First-principles data

| Crystal | Space group | System | Functional | Remark | Result |
|---|---|---|---|---|---|
| Ge2 O6 Sn1 | P4$_{2}$/mnm, No. 136 | - | HSE06 | - | computed E$_{g}$ 3.29 eV |
| C1 Se1 Te1 Th2(11$\bar{2}$1) surface | P3m1, No. 156 | - | r2SCAN+D4 | - | surface formation energy 0.20 J/m2 |
| Ac1 Bi1 Pd1 Te1 | P4/nmm, No. 129 | - | GGA-PBE | - | density 9.71 g/cc; decomposition energy (negative if stable) 82 meV per atom; cohesive energy of the solid 4.01 eV per atom; total DOS at the Fermi energy 0.31 per eV per atom |
| Sn center in an STF zeosil containing 2 Ge | - | - | Our DFT code (PBE-D3) | - | −ΔE$_{ads}$(CH$_{3}$CN) 78.3 kJ/mol; density 2.03 g/cc; pore-limiting diameter (PLD) 4.4 Å |
| Ru3Ge5As2 | I-43m | - | r²SCAN | - | magnetic moment per atom 0.00 μ_B/atom |
| TaW (B2) at W richness 0 | - | - | VASP (PBEsol) | - | surface energy (mean) 2.70 J/m2; scatter in the work function φ 297 meV; average surface stress 1.74 N/m |
| 1.5 µm, 5×10¹⁵ cm⁻³ doped AlAs layer | - | - | GGA-PBEsol | - | energy relative to the constituent binaries 0.0 meV per atom |
| Gd2Os2I | P-6m2 | - | r²SCAN | - | density 10.13 g/cc; decomposition energy (negative if stable) 24 meV per atom; cohesive energy of the solid 5.73 eV per atom; total DOS at the Fermi energy 0.71 per eV per atom |
| 10-µm-thick 3C-SiC drift layer with a doping concentration of 1 × 10¹⁶ cm⁻³ | - | - | PBE bands corrected to HSE06 with PBE electron-phonon scattering, in energy-diffusion and device equations | - | reverse breakdown voltage V$_{BR}$ 472 V |
| Bi2ThO4Se | P4/mmm | - | r2SCAN+D4 | - | V/N 17.1 Å^3/atom |
| Sn1 Y3 | Pm$\bar{3}$m, No. 221 | - | GGA-PBE | - | E$_{form}$ -0.41 eV per atom |
| Au1 Bi2 Gd1 O6 | P2/m, No. 10 | neutral V$_\text{O}$ center | r²SCAN | - | vacancy-induced change in total magnetic moment 0.00 μB |
| Si1 Sn2 Zr5 | Cmcm, No. 63 | - | r²SCAN | - | magnetic moment per atom 0.00 μ_B/atom |
| K1 Se2 Zr1(10$\bar{1}$7) surface | R$\bar{3}$m, No. 166 | - | r²SCAN | - | surface formation energy 0.36 J/m2 |
| F1 I1 Te1 Th1(001) surface | P2$_{1}$/m, No. 11 | - | HSE06, with the vacuum from r2SCAN+rVV10 | - | HSE06 ionization potential 6.11 eV; E$_{vac}$ − E$_{C}$ (HSE06) 3.62 eV |
| antifluorite Mg2Sn | Fm-3m | (111) surface | r²SCAN | - | surface formation energy 0.51 J/m2 |
| Al2 Os2 Si1 | I4/mmm, No. 139 | - | r²SCAN | - | magnetic moment per atom 0.00 μ_B/atom |
| Cd2 F2 O1 | P$\bar{3}$m1, No. 164 | - | r²SCAN | - | electronic part of the relative permittivity at the r²SCAN level 3.93 |
| Ag2 Ba1 Sn2(101) surface | I4/mmm, No. 139 | - | GGA-PBE | - | work function Φ 2.81 eV |
| N8 Ti5 Zr2 | C2/m, No. 12 | - | r²SCAN | - | E$_{form}$ -1.81 eV per atom |
| SnSe, doped with 10^19.41 cm⁻³ Li, grown at 610 °C with anion share 1 | - | - | Our DFT code (r2SCAN) | - | log10 hole carrier concentration (cm-3) 20.26; log10(compensating charge concentration [cm^-3]) 14.91; log₁₀ of the solubility C$_{sol}$ in cm⁻³ 20.28; chemical-potential supersaturation -0.193 eV |
| B2S2O9 | C2 | - | r2SCAN+rVV10 | - | E$_{form}$ -1.78 eV per atom |
| Os(0001) at +0.5% strain, 230 °C, 10000 Pa | - | - | VASP (RPBE) | counted from water less hydrogen | ΔE_O 0.04 eV |
| Y3Ni8 | P-4m2 | - | r²SCAN | the magnetic order is undecided | largest atomic magnetic moment 0.23 μB; saturation magnetic polarisation J$_{s}$ 0.08 T; spin polarization ratio at the Fermi energy (absolute value) 28 %; ferromagnetic stabilization energy relative to the lowest competing magnetic order 1 meV per magnetic atom |
| Ge4 Si2 Ta3 | C222, No. 21 | - | r²SCAN | - | density 10.60 g/cc; decomposition energy (negative if stable) 94 meV per atom; cohesive energy of the solid 5.68 eV per atom; total DOS at the Fermi energy 0.40 per eV per atom |
| Ba3AlN3 | P63/m | - | r²SCAN | - | E$_{form}$ -0.87 eV per atom |
| FeNi2P | I-4 | - | r²SCAN | - | E$_{form}$ -0.41 eV per atom |
| Sc1 Te4 Zr1 | P2/m, No. 10 | - | GGA-PBE | - | density 5.69 g/cc; decomposition energy (negative if stable) 53 meV per atom; cohesive energy of the solid 4.25 eV per atom; total DOS at the Fermi energy 0.37 per eV per atom |
| CrB-type LaGa | Cmcm, No. 63 | - | GGA-PBE | - | density 6.18 g/cc; decomposition energy (negative if stable) -22 meV per atom; cohesive energy of the solid 4.02 eV per atom; total DOS at the Fermi energy 0.91 per eV per atom |
| Be1 Hg1 O2 | P4$_{2}$/mmc, No. 131 | - | r2SCAN+rVV10 | - | V/N 21.8 Å^3/atom |
| Au2 Pd1 Sc1 | P4/mmm, No. 123 | - | GGA-PBEsol | - | E$_{form}$ -0.66 eV per atom |
| BiRu2Mo4Se8 | P-1 | - | r2SCAN+rVV10 | - | V/N 20.7 Å^3/atom |